r2SCAN+rVV10//rev-vdW-DF2 gives the reaction SiHF2* → SiHF* + F* on Co/Si-terminated CoSi(100) (remark: the same calculation in rev-vdW-DF2 missed its lab check; the slab's lower magnetic state isn't used) an activation barrier from the adsorbed reactant of 0.72 eV. rev-vdW-DF2 predicts that the reaction Co(acac)* → Co* + acac* on Si-terminated CoSi2(111) (acac: acetylacetonate) (remark: this method missed its lab check; the barrier may be too low, as DFT didn't follow the whole path) has an activation barrier from the adsorbed reactant of 0.62 eV.